{"formula": "Heusler MgNi2Sb", "xc": "HSE", "DOS near E_F (about ±0.2 eV) [states/eV per atom]": 0.287, "average v_F [10⁵ m/s]": 8.973}
{"formula": "tetragonal BaLi2PSb", "sg": "I4mm, No. 107", "case": "fixed Li2BaAsP cell", "xc": "GGA-PBEsol", "DOS near E_F (about ±0.2 eV) [states/eV per atom]": 0.117}
{"formula": "hexagonal HfSi2", "sg": "P6222, No. 180", "xc": "r2SCAN+rVV10", "DOS near E_F (about ±0.2 eV) [states/eV per atom]": 0.326}
{"formula": "ZrPt2S2Te4", "sg": "P3m1", "xc": "r²SCAN", "DOS near E_F (about ±0.2 eV) [states/eV per atom]": 0.383}
{"formula": "orthorhombic Cu2MoRu4W", "sg": "Amm2, No. 38", "xc": "r²SCAN", "DOS near E_F (about ±0.2 eV) [states/eV per atom]": 0.884}
{"formula": "rhombohedral BTa2", "sg": "R3m, No. 160", "xc": "SCAN", "DOS near E_F (about ±0.2 eV) [states/eV per atom]": 0.589}
{"formula": "GeSn4C", "sg": "Cm", "xc": "HSE", "DOS near E_F (about ±0.2 eV) [states/eV per atom]": 0.099}
{"formula": "tetragonal AgNiTi2", "sg": "P4mm, No. 99", "xc": "v2-sregTM", "DOS near E_F (about ±0.2 eV) [states/eV per atom]": 0.611, "average v_F [10⁵ m/s]": 3.322}
{"formula": "tetragonal AuTi2V", "sg": "P4/mmm, No. 123", "xc": "mBEEF", "remark": "doubtful: the average over energy may be far from the value at the Fermi level itself, and can even change the other way", "DOS near E_F (about ±0.2 eV) [states/eV per atom]": 1.048}
{"formula": "CrB-type BNb", "case": "+0.8% (001) biaxial strain", "xc": "GGA-PBEsol", "DOS near E_F (about ±0.2 eV) [states/eV per atom]": 0.243, "average v_F [10⁵ m/s]": 5.938, "strain energy E_s [meV per atom]": 2.615, "average of the two in-plane principal stresses (tension taken as positive) [GPa]": 4.591}
{"formula": "Co2HfSi2", "sg": "I4/mmm", "case": "+3% biaxial strain in the (100) plane", "xc": "LDA", "DOS near E_F (about ±0.2 eV) [states/eV per atom]": 0.533}
{"formula": "PdTe5", "sg": "P2/m", "case": "+5.4% shear strain between [100] and [010]", "xc": "r2SCAN+SOC", "DOS near E_F (about ±0.2 eV) [states/eV per atom]": 0.364, "strain energy E_s [meV per atom]": 6.056, "shear component of the stress tensor [GPa]": 1.290}